formula & space group & system & theory & remark & result & measured \\
\hline
(11-20) TaPbS2 surface & P63/mmc & t_film = 4.9 Å & r2SCAN+rVV10 & doubtful & N(E) within ~0.2 eV of E_F 0.315 states/eV per atom & - \\
(100) Sn2CGe surface & Pmn21 & t_film = 5.8 Å & r2SCAN & - & theoretical bandgap 0.00 eV & - \\
Ge2SbGaTe5 & P3m1 & neutral vacant Sb site, 36-atom supercell & rev-vdW-DF2 & doubtful & N(E) within ~0.4 eV of E_F 0.421 states/eV per atom & - \\
indium antimonide (InSb) & - & neutral vacant In site, 32-atom supercell, In-rich conditions & PBE+D3(BJ) & doubtful: it includes the strain energy of another functional's geometry & defect formation enthalpy ΔH_f 2.66 eV & - \\
Al3NP2 & P3m1 & (11-20) surface, 7.2 Å film & PBE+D2 & - & valence band maximum below the vacuum level 5.53 eV & - \\
(10-10) Ni2In3 surface & P-3m1 & t_film = 7.5 Å & LDA & - & N(E) within ~0.2 eV of E_F 0.482 states/eV per atom & - \\
ordered ZnSe0.5Te0.5 & P3m1 & - & HSE06@PBE & - & theoretical lowest direct band-gap energy E_dir 1.230 eV & ZnSe0.5Te0.5 (alloy, F-43m): band gap = 2.3 eV \\
(001) Ti3CN2 surface & Immm & t_film = 4.5 Å & PBEsol & - & electron work function 3.20 eV & - \\
(111) Ag3Pd surface & Pm-3m & t_film = 9.4 Å & EAM (force field) & - & γ_surf 1.03 J/m² & - \\
(11-20) ordered Si0.5Ge0.5 surface & R-3m & H-capped slab of thickness 6.0 Å & PBEsol & - & valence band maximum below the vacuum level 4.73 eV & - \\
YSc & P-6m2 & - & AM05 & - & theoretical bandgap 0.00 eV & - \\
Cs2AgInCl6 double perovskite & Fm-3m & neutral Cs vacancy, 30-atom cell & PBE & doubtful & total spin moment per cell 0.102 μB; highest spin moment of any atom 0.035 μB & - \\
Zr2TiSnN4Cl4 & Fmm2 & - & PBE+D3(BJ) & - & average volume per atom 19.0 A^3/atom & - \\
Co2PtPdSi2 & P-4m2 & In substitutional on Pd, site fraction 1/4 & PET-OMat-S (machine-learned potential) & - & substitutional energy 1.86 eV & - \\
zinc-blende SnC & F-43m & (110) surface, 5.3 Å film, hydrogen-capped & MACE-MPA-0 (machine-learned potential) & - & surface energy referenced to the bulk and molecular H2 -0.578 J/m² & - \\
ordered Mg0.4Zn0.6Te & Cm & Bi substitutional on Zn (site 3 of 3), site fraction 1/9 & PBEsol & doubtful & total spin moment per cell 0.111 μB; highest spin moment of any atom 0.025 μB & - \\